First-principles data

NiRh6Ga5 (Immm), (001) surface; r²SCAN; surface energy per unit area: 1.58 J/m^2
K2NiF4-type Ba2ZrO4; r²SCAN; mass per unit volume: 6.02 g/cm³; energy above the convex hull of competing phases: -9 meV per atom; E_coh: 6.40 eV/atom